Calculated properties

Within HSE06, the La-vacancy pair (La_Hf–V_O) in monoclinic HfO2 (O site type: 3 × Hf at mean 2.08 Å, spin polarization 0 μB at q = -1 and 1 μB at q = -2) is found to have a mass-weighted structural difference ΔQ = (Σ mi ΔR_i²)^½ between charge states -1 and -2 of 2.09 amu^½ Å and a ΔR_max between charge states -1 and -2 of 0.10 Å.